DFT results

HISS predicts that near-interfacial O_i defect in an a-Al₂O₃/a-InGaZnO₄ stack (a-InGaZnO₄ at 6.0 Å from interface 2, charge state +2: 2 O, charge state -2: 1 Ga + 3 In + 1 Zn) (remark: one site in one model; shallow levels aren't counted; includes a wider rearrangement of the stack; the defect moves or rebonds away from this site) has an energetically favored charge state with the Fermi level at the top of the valence band of amorphous InGaZnO₄ of 2 e and a stable defect charge for the Fermi level at the bottom of the conduction band of amorphous InGaZnO₄ of -2 e. hybrid DFT (HSE06) gives copper on the gallium site with added hydrogen near the interface of a-HfO₂ on a-InGaZnO₄ (distance from interface 1 into the amorphous InGaZnO₄: 3.1 Å) (remark: one site in one model; shallow levels aren't counted) an energetically favored charge state with the Fermi level at the top of the valence band of amorphous InGaZnO₄ of 1 e and a stable defect charge for the Fermi level at the bottom of the conduction band of amorphous InGaZnO₄ of 0.00 e.